DFT (r2SCAN) gives Ga₆Mg₂Sr (#71) an E_f of -0.30 eV/atom.